r2SCAN+rVV10 gives TlAg2TaS4 (Ama2) a formation energy of -0.6 eV/atom.
DFT (r2SCAN) gives BaSi2O4(OH)2·2H2O (P2_1/c) an elastic constant (C11) of 106 GPa, an elastic constant (C12) of 38.1 GPa, an elastic constant (C13) of 35.8 GPa, an elastic constant (C22) of 55.0 GPa, an elastic constant (C23) of 23.0 GPa and an elastic constant (C33) of 86.5 GPa.
DFT (r2SCAN) gives Mg2AlSi2 (P4/mbm) a states at the Fermi level of 0.29 per eV per atom.
DFT (r2SCAN) predicts that NbMo4 (C2/m) has a mean Bader basin volume (Nb) of 14.7 Å³ and a mean Bader basin volume (Mo) of 16.4 Å³.
r2SCAN+U+rVV10 predicts that InVBr4 (C2/m) has a band centre from the Fermi level (filled shells, Br 4p) of -4.10 eV.
DFT (r2SCAN) gives Cs2SrSnO4 (I-4) a distance to the next valence band of 0.00 eV.
DFT (r2SCAN) predicts that NbMoB2 (Pmc2_1) has a unscreened plasma energy of free electrons of 5.43 eV, a least unscreened plasma energy over polarisations of 5.12 eV, a lowest plasmon of 23.90 eV, a sunlight absorbed by an opaque piece of 40 %, a daylight through a 10 nm film of 23 % and a width of hyperbolic range of 0.00 eV.
DFT (r2SCAN) predicts that Ce2UN4 (Pbam) has a resistivity times mean free path along worst axis of 87.0 ×10⁻¹⁶ Ω m² and a spin polarisation of current of 100 %.
DFT (r2SCAN) gives IrPd3Sn4 (Pm) an elastic constant (C46) of -1.6 GPa.
DFT (r2SCAN) gives Y2Pd3CuAl4 (P-4m2) an interband ε2 (0.5 eV) of 90, an interband ε2 (0.75 eV) of 45, an interband ε2 (1 eV) of 24, an interband ε2 (1.25 eV) of 17, an interband ε2 (1.5 eV) of 17 and an interband ε2 (2 eV) of 7.7.
DFT (r2SCAN) gives K2LaAcO4 (P2/m) an energy above hull of 5 meV/atom, a cohesive energy of 5.38 eV/atom, a density of 5.44 g/cm³ and a formation energy with spin-orbit coupling of -2.815 eV/atom.
r2SCAN+U predicts that InPuSn2Br8 (P-1) has a calculated least direct gap of 1.36 eV and a calculated band gap with spin-orbit coupling of 1.46 eV.
DFT (r2SCAN) predicts that Eu2PtSi3 (P6/mmm) has a colour CIELAB (L*) of 69, a colour CIELAB (a*) of 0.00, a colour CIELAB (b*) of -3 and a colour CIELAB (C*) of 3.
DFT (r2SCAN) gives FeAl2B2 (P4/mbm) (remark: metallic, and in good metals electrons carry most of the heat) a bulk over shear modulus of 1.45, a longitudinal sound speed of 9.07 km/s, a transverse sound speed of 5.43 km/s, a mean sound speed of 6.01 km/s, a Debye temperature of 844 K and a minimum lattice thermal conductivity of 2.5 W/(m K).
r2SCAN+U shifted to the HSE06 gap predicts that CoHPO4·H2O (R-3) has a refractive index at long wavelengths of 1.62, an electronic permittivity of 2.62, a refractive index at 589 nm of 1.63, a birefringence at long wavelengths of 0.003, a birefringence at 589 nm of 0.003 and a Abbe number of 67.
DFT (r2SCAN) gives Sr3Pd2Ge3 (Cmcm) a reflectance (450 nm) of 43 %, a reflectance (550 nm) of 45 %, a reflectance (633 nm) of 48 % and a reflectance (650 nm) of 50 %.